First-principles data

| formula | space group | system | method | remark | result |
|---|---|---|---|---|---|
| a Ga vacancy near the interface of HfO2 on GaAs(110) | - | 3.3 Å into the GaAs from interface 2, the lower (110) face of GaAs against HfO2, at a site bonded to 4 As, Fermi level at the VBM of GaAs, against α-Ga | HISS | one site in one model; a hybrid's energy for a metal is a doubtful reference; not checked against measurements | formation energy (charge 0) 4.21 eV; formation energy (charge -2) 4.95 eV; formation energy (charge -3) 5.81 eV |
| hafnium oxide | Pca2₁ | V_Hf-Si_Hf pair, charge -4, C1 symmetry, local vibrational mode: the 3rd highest of 3, mostly of atoms other than the defect's Si | PBEsol at r2SCAN's lattice | its lab check passed, but had no case like this; may lie within the host's longitudinal optical band | harmonic wavenumber 803 cm-1 |
| As-substituted Si₃Ge (P-4m2, 1.04% of Si atoms replaced, dopant density 3.8×10²⁰ cm⁻³) | - | ordered alloy, periodic neutral dopants, site beside 2 Si and 2 Ge, undoped r2SCAN lattice, site symmetry mm2, no SOC | TASK on r2SCAN geometries | the same calculation in HSE06 missed its lab check; another form is close in energy, and other methods may prefer it | calculated change in the band gap on doping (between the host-like band edges) -0.016 eV |
| tetragonal germanium dioxide | - | Mn_Ge center, charge -1, spin 2, about D2h symmetry, nucleus: Ge with 6 O at 1.85 to 1.93 Å, 2.86 Å from the atom with the most spin, mean of 2 alike | HSE | the isotropic part lacks core polarization | isotropic ⁷³Ge hyperfine coupling a -3.89 MHz; axial ⁷³Ge hyperfine coupling b (A∥ = a + 2b) -0.17 MHz |
| clean Si(001)-2×1, with its top two layers of Ge | - | band of the bend of GeH bonded to three Ge (2 modes per cell) at the reacting site after the step AsH3(g) → AsH2* + H* (at the two atoms of one dimer (bare Ge and bare Ge)), 2.4 nm² cell | r2SCAN+rVV10 | the product may have lower forms | harmonic wavenumber (intensity-weighted mean) 558 cm-1; harmonic wavenumber with D in place of H 398 cm-1 |
| CF/monoclinic ZrO₂(1̄11) adsorption system, bare surface | - | coverage 0.75 × 10¹⁴ cm⁻², molecular state | r2SCAN+rVV10 | at best metastable, as a reacted form is lower in r2SCAN+rVV10; a bond of the surface opens | deformation energy of the surface 1.39 eV; deformation energy of the adsorbate 0.11 eV; interaction energy of the deformed adsorbate and surface -4.12 eV; nonlocal dispersion term of the adsorption energy -0.13 eV; zero-point energy change on adsorption 0.10 eV; highest harmonic wavenumber of the adsorbate 1153 cm-1 |
| α-cristobalite SiO2(101) with 4.9 single silanols per nm² | - | reaction In-O-H* + Ti(OMe)4 → In-O-Ti(OMe)3* + MeOH (next cycle's ligand exchange; following O-H* + InMe3 → O-InMe2* + CH4 and then O-InMe2* + H2O → O-InMe(OH)* + CH4 and then O-InMe(OH)* + H2O → O-In(OH)2* + CH4; the grafted In is bonded to one O and one OH of the surface), 1.63 nm² cell | HSE06-D3(BJ)//r2SCAN+rVV10 | r2SCAN+rVV10 missed its lab check on barriers; the starting surface has a lower form | activation barrier (from the adsorbed state) 1.01 eV; transition-state energy (relative to the separated reactants) -0.99 eV; reverse barrier (from the adsorbed products) 0.55 eV; overall barrier (largest rise from any state to a later one, desorption included) 1.53 eV |
| non-crystalline Ga-Zn oxide of metal composition Ga:Zn = 1:2 | - | Zn atom (bonded to 4 O; 3.93 Å from the defect) at an O vacancy (charge +2; the missing O was bonded to 1 Ga and 3 Zn; nearest metals Ga at 1.8 Å, Zn at 2.2 Å, Zn at 2.3 Å, Zn at 2.3 Å and Zn at 3.1 Å) | LAK on r2SCAN geometries | such values missed their lab check; a learned potential made the glass | quadrupole coupling C_Q of ⁶⁷Zn 16.2 MHz |
| slab of Ge(111) whose top-layer atoms are each capped with one H | - | etch step Cl2(g) → Cl (on a further Ge) + Cl (on a further Ge), with the surface's Ge-Ge and Ge-Ge parted, and Ge-H formed (the first reaction of Cl2 near the Ge-Ge back bond of (*Ge)GeCl3; once the site has reacted with 2 HCl), 1.25 nm² surface cell | transition-state theory on r2SCAN+rVV10 | this method missed its lab check on barriers; another bond may react more easily | log10 of the rate of crossing the barrier in s⁻¹ (from the gas at 1 Torr, per free site, 25 °C) -2.7; log10 of the rate of crossing the barrier in s⁻¹ (from the gas at 1 Torr, per free site, 250 °C) -0.2; log10 of the rate of crossing the barrier in s⁻¹ (from the gas at 1 Torr, per free site, 600 °C) 1.3; log10 of the rate constant of crossing the barrier in s⁻¹ (from the adsorbed state, 25 °C) 2.3; log10 of the rate constant of crossing the barrier in s⁻¹ (from the adsorbed state, 250 °C) 6.8; log10 of the rate constant of crossing the barrier in s⁻¹ (from the adsorbed state, 600 °C) 9.2 |
| (001) silicon with HfO₂ over an interlayer of SiO₂ | - | Hf atom (bonded to 6 O at 1.92 to 2.24 Å; 2.4 Å from the defect's centre; 2.3 Å into the amorphous HfO2 from the SiO2/HfO2 interface nearest the channel's upper face) at an O vacancy (charge +2; 1.1 Å into the amorphous HfO2 from the SiO2/HfO2 interface nearest the channel's upper face) in a stack | PBEsol ΔSCF on HSE06 geometries | atoms' shifts narrowly missed their lab check; one small model of the interface; includes a wider rearrangement of the stack; a final state kept from drawing electrons into an empty level; the frozen core made Hf's shifts 21% too large in test molecules | core-level Hf 4f binding-energy shift (relative to the mean line inside the amorphous HfO2 without the defect) 0.23 eV; initial-state part of the Hf 4f shift (relative to the mean line inside the amorphous HfO2 without the defect) 0.16 eV; final-state (screening) part of the Hf 4f shift (relative to the mean line inside the amorphous HfO2 without the defect) 0.07 eV |
| GeSe (amorphous) | - | reaction Ge-Ge + HF → Ge-F + H-Ge of one molecule with one Ge-Ge bond, min. found across such bonds | rev-vdW-DF2 on r2SCAN+rVV10 geometries | barely checked against measurements; a learned potential made the glass; probably about 0.2 eV too low, to judge by coupled cluster on molecules | transition-state energy (relative to the free gas and the empty glass) 0.41 eV |
| clean (110) surface of InAs | - | etch step (*As)2(*AsH)InF → the surface without it + InF(g) (InF leaving; once the site has reacted with 1 HF), 1.57 nm² surface cell | RPBE//r2SCAN+rVV10 | not checked against measurements; it's only for a move to another site | reaction energy (to the adsorbed products, before desorption) 0.95 eV |
| HfZrO4 | Pc | Cr on Hf's site, polar orthorhombic phase, Hf and Zr in alternate (001) planes, charge -1, spin 3/2, about C1 symmetry, nucleus: Zr with 7 O at 2.04 to 2.27 Å, 3.36 Å from the atom with the most spin | r2SCAN on HSE06 geometries | not checked against measurements | quadrupole coupling eQVzz/h of ⁹¹Zr -21.9 MHz |
| amorphous Ga-Zn oxide (Ga:Zn = 2:1) | - | Zn atom (bonded to 4 O; 3.85 Å from the defect) at an O vacancy with one H 3.0 Å away (charge -1; as H on metal; the missing O was bonded to 2 Ga and 2 Zn; the metals nearest to the vacant site are Ga at 1.1 Å, Ga at 1.7 Å, Zn at 2.5 Å, Ga at 3.2 Å and Zn at 3.4 Å) | r²SCAN | such values missed their lab check; a learned potential made the glass; metals trap two of the electrons; includes a lasting rearrangement of the glass | quadrupole coupling C_Q of ⁶⁷Zn 37.7 MHz; field-gradient asymmetry η 0.36 |
| beta-Ga2O3 | C2/m | Sr on Ga's site, octahedral Ga site, charge -1, no free-carrier scattering, 1e20 defects/cm³ | PBEsol (partly with r2SCAN force constants) + T-matrix and Boltzmann transport | the same calculation in r2SCAN missed its lab check on dopants that give free carriers; the defect's scattering is probably a little low | mean phonon-defect scattering rate from the force-constant change alone (1.5 THz) 7.6 ns⁻¹; mean phonon-defect scattering rate from the force-constant change alone (2 THz) 88 ns⁻¹; mean phonon-defect scattering rate from the force-constant change alone (3 THz) 77 ns⁻¹; mean phonon-defect scattering rate from the force-constant change alone (4 THz) 85 ns⁻¹; mean phonon-defect scattering rate from the force-constant change alone (6 THz) 67 ns⁻¹ |
| NH₂NH on O-precovered Ru(101̄5) (8.9 O/nm²) | - | surface cell area 1.35 nm² | optB88-vdW//rev-vdW-DF2 | the same calculation in rev-vdW-DF2 missed its lab check on clean surfaces; the layer rearranges into a higher form than its reference, and a lower one may exist; the search may have missed a lower arrangement of the layer | formation energy (against NH3(g) and H2(g)) 0.44 eV; change in adsorption energy from the clean surface (positive if weaker) 0.47 eV |
| migration of the complex of substitutional Cl and a vacancy on Ir sites along the Σ3 (112) symmetric tilt grain boundary about [11̄0] in CsCl-structured IrAl | - | - | r²SCAN | not checked against measurements; a path might leave an antisite behind; a lower path may exist | migration barrier (along [11-1]) 5.81 eV; migration barrier in the easiest direction minus the bulk's 0.22 eV; migration barrier in the easiest direction minus the bulk's, plus the segregation energy -1.36 eV |
| rutile-structured TiO₂ with 1 indium substituted for titanium and 1 interstitially incorporated lithium per 16 formula units | - | minimum-energy configuration among those tried, relaxed to σ = 0, SG P1, ideal rutile axes a ≤ b, one domain, 0 K, constant strain | DFT-LDA | the same calculation in r2SCAN+rVV10 missed its lab check; the rutile cell can't hold a distortion that may lower it; undoped rutile TiO2 comes out much too soft | mean static permittivity 138; static permittivity along a 113; static permittivity along b 127; static permittivity along c 175 |
| gaseous SO(OH)2 | - | name: sulfurous acid | binary-encounter-Bethe (BEB) theory on G0W0 levels//ωB97X-D3(BJ) | not checked against measurements | electron energy at the peak of the ionization cross section 92 eV |
| P63mc ZnO containing 2.6×10²¹ cm⁻³ of Pb_Zn substitutional defects (6.25% of Zn sites) | - | regularly spaced neutral dopants, constrained to the pristine r2SCAN cell, no SO coupling | r²SCAN | not checked against measurements; one dopant per cell can't show mixed charge states | number of free carriers per dopant in the host's bands 0.00 |
| solid Mn(C4H11NO)(acac)2 (C4H11NO has SMILES CN(C)CCO) | - | molecular crystal, space group P-1, 2 formula units per primitive cell | PBE0-D4//rev-vdW-DF2 | the same calculation in rev-vdW-DF2 missed its lab check on differences between like compounds; melting and decomposition are ignored; this method overstates metal-organics' vapor pressures, on average over tenfold | log10 of the vapor pressure in Pa (25 °C) -5.1; log10 of the vapor pressure in Pa (125 °C) 1.0; log10 of the vapor pressure in Pa (175 °C) 3.0; log10 of the vapor pressure in Pa (225 °C) 4.6; sublimation temperature at a vapor pressure of 1 Torr 424 K |
| ordered Ga₀.₈₇₅Al₀.₁₂₅As | F4̄3m | Li_Ga center, ordered-alloy host, defect on the 24g position with 4 As neighbours (mean distance 2.46 Å), pure elements as chemical-potential references, Δμ = 0 | HSE | not checked against measurements | formation energy with Fermi level in mid gap 0.96 eV; most stable charge with Fermi level in mid gap -2 e; formation energy with Fermi level at valence band top (charge -1) 2.08 eV; formation energy with Fermi level at valence band top (charge -2) 2.45 eV |
| Si-Si bond breaking in SiH₂-Si by H2O with H₃PO₄ assistance, edge site, ten-atom Si cage with H termination, (100)-face cluster model, aqueous | - | with 3 extra water molecules treated explicitly, 1 mol L⁻¹ etchant, direct pathway involving no adduct | ωB97M-V/SMD//B3LYP-D4 | this method missed its lab check | gas-phase electronic part of the Gibbs energy barrier at 25 °C 81.6 kJ/mol; continuum solvation part of the Gibbs energy barrier at 25 °C -7.7 kJ/mol; zero-point part of the Gibbs energy barrier at 25 °C -3.4 kJ/mol; thermal enthalpy part of the Gibbs energy barrier at 25 °C 0.3 kJ/mol; entropic (-TΔS) part of the Gibbs energy barrier at 25 °C 57.5 kJ/mol |
| amorphous In-Zn oxide (In:Zn = 5:1) | - | O atom (bonded to 4 In; 3.55 Å from the defect) (the lower in coupling of 2 such) at interstitial H (charge -1; as H on metal; nearest metals In at 1.8 Å, Zn at 1.9 Å, In at 2.8 Å, Zn at 2.9 Å and In at 2.9 Å) | HSE06 on r2SCAN geometries | such values missed their lab check; a learned potential made the glass; usually not the lowest form at this charge | quadrupole coupling C_Q of ¹⁷O 1.11 MHz |
| amorphous In-Ga-Zn oxide (In:Ga:Zn = 3:1:1) | - | Zn atom (bonded to 6 O; to 5 O without the defect; 3.15 Å from the defect) at an O vacancy with one H 3.6 Å away (charge -1; as H on metal; the missing O was bonded to 2 In and 1 Zn; the metals nearest to the vacant site are In at 1.6 Å, In at 2.1 Å, In at 2.2 Å, Zn at 2.6 Å and Zn at 3.1 Å) | LAK on r2SCAN geometries | such values missed their lab check; a learned potential made the glass; it may ionize in a larger cell; metals trap two of the electrons, and in HSE06 such forms are almost never as stable as charge +1 | quadrupole coupling C_Q of ⁶⁷Zn -12.2 MHz |
| InGaZnO4 | P2/m | Sn on Ga's site next to a vacancy of Zn, with its cations ordered, net spin 1 μB at charge 0 and 0 μB at charge -1 | HISS | one charge is never the lowest (negative U); from an extrapolated curve; such barriers missed their lab check, and real ones can be far lower | classical capture barrier from the configuration-coordinate curves (hole capture at charge -1) 0.01 eV |
| cubic boron arsenide | - | V_As center, total magnetic moment 1 μB for q = 0 and 0 μB for q = -1 | r²SCAN | the same atoms are lower as another defect; the spin is unsure; may be a broken-symmetry spin state; from an extrapolated curve; such barriers missed their lab check, and real ones can be far lower | classical capture barrier from the configuration-coordinate curves (hole capture at charge -1) 2.23 eV |
| GeS₂ (amorphous) | - | one HF molecule, at one cell's lowest site, centred 3.04 Å from the nearest atom of the undisturbed glass, closest contacts H to S 2.14 Å and F to S 3.04 Å | PBE0-D3(BJ) on r2SCAN+rVV10 geometries | not checked against measurements; a learned potential made the glass | solution energy (from the free gas, negative if bound) -0.40 eV |
| YAG (Y3Al5O12) | Ia-3d | Ag on Y's site | DD-RSH-CAM | - | emission width at 300 K (electron capture at charge -1) 0.77 eV |
| rutile titanium dioxide | P4₂/mnm | Fe_Ti center | r²SCAN | - | local moment on the Fe atom (charge +1, in its PAW sphere) 2.45 μB; local moment on the Fe atom (charge 0, in its PAW sphere) 3.32 μB; local moment on the Fe atom (charge -1, in its PAW sphere) 4.08 μB; local moment on the Fe atom (charge -2, in its PAW sphere) 3.65 μB |
| non-crystalline Ga-Zn oxide of metal composition Ga:Zn = 1:1 | - | O atom (bonded to 2 Ga and 2 Zn; to 2 Ga and 1 Zn without the defect; 2.44 Å from the defect) at an O vacancy holding two H (charge +2; as one H on metal and a hydroxyl; the missing O was bonded to 2 Ga and 1 Zn; nearest metals Ga at 1.7 Å, Ga at 1.9 Å, Zn at 2.3 Å, Zn at 2.7 Å and Ga at 3.4 Å) | r²SCAN | not checked against measurements; a learned potential made the glass; without the cell's charged background, about 0.2 eV higher per unit of positive charge; with the core hole its sign may differ | initial-state O 1s binding-energy shift (relative to its element's mean in the defect-free film) 0.78 eV; initial-state O 1s binding-energy shift (relative to the same atom without the defect) 0.55 eV |
| hydroxylated wurtzite ZnO(0001), with 5.6 bridging OH per nm² | - | In atom (in C2H6InO; bonded to O and C, and to 2 O of the surface) of the adsorbed product of the step O-InEt2* + H2O → O-InEt(OH)* + C2H6 (earlier: InEt3 binds at O-H and loses Et as C2H6), coverage 0.92 per nm² | PBEsol ΔSCF on r2SCAN+rVV10 geometries | not checked against measurements; the slab has an unscreened polarization field; the product may have lower forms | core-level In 3d5/2 binding-energy shift (relative to In bonded to 3 C in gaseous InEt3) -2.41 eV |